Q: What does DFT (r2SCAN) give for Ti4Au3Sn2 (space group C2/m)?
A: The electronic density of states at the Fermi level N(E_F) is 0.33 per eV per atom.

Q: What does DFT (r2SCAN) give for Sc5PSe5 (space group C2/m)?
A: The electronic density of states at the Fermi level N(E_F) is 0.34 per eV per atom.

Task: estimate the DFT (r2SCAN) result for Ca3AgIn2 (space group Cmmm).
Answer: electronic density of states at the Fermi level N(E_F) 0.52 per eV per atom

Task: estimate the DFT (r2SCAN) result for Mn5B3 (space group I4/mcm).
Answer: electronic density of states at the Fermi level N(E_F) 0.39 per eV per atom

Q: What does DFT (r2SCAN) give for Sc3IrCu2Al3 (space group P-62m)?
A: The electronic density of states at the Fermi level N(E_F) is 0.77 per eV per atom.

Q: What does DFT (r2SCAN) give for ScAl3 (space group P63/mmc)?
A: The electronic density of states at the Fermi level N(E_F) is 0.24 per eV per atom.

Task: estimate the DFT (r2SCAN) result for CoIr (space group Pmmn).
Answer: electronic density of states at the Fermi level N(E_F) 0.79 per eV per atom

Task: estimate the DFT (r2SCAN) result for YZn5Ga2 (space group Immm).
Answer: electronic density of states at the Fermi level N(E_F) 0.27 per eV per atom

Task: estimate the DFT (r2SCAN) result for Ba4Sn2O (space group P21/m).
Answer: electronic density of states at the Fermi level N(E_F) 0.13 per eV per atom

Task: estimate the DFT (r2SCAN) result for Ti4SiN2 (space group Cmcm).
Answer: electronic density of states at the Fermi level N(E_F) 0.51 per eV per atom

Task: estimate the DFT (r2SCAN) result for CaSc2Zn3 (space group P4/mmm).
Answer: electronic density of states at the Fermi level N(E_F) 0.64 per eV per atom

Q: What does DFT (r2SCAN) give for TaRuPt2 (space group P4/mmm)?
A: The electronic density of states at the Fermi level N(E_F) is 0.64 per eV per atom.

Task: estimate the DFT (r2SCAN) result for ScTi2InN (space group P4/mmm).
Answer: electronic density of states at the Fermi level N(E_F) 0.52 per eV per atom

Task: estimate the DFT (r2SCAN) result for Mn3GeC (space group Pm-3m).
Answer: electronic density of states at the Fermi level N(E_F) 0.67 per eV per atom

Task: estimate the DFT (r2SCAN) result for Y5Sn3S (space group P63/mcm).
Answer: electronic density of states at the Fermi level N(E_F) 0.47 per eV per atom

Q: What does DFT (r2SCAN) give for ScVPd6 (space group P4/mmm)?
A: The electronic density of states at the Fermi level N(E_F) is 0.50 per eV per atom.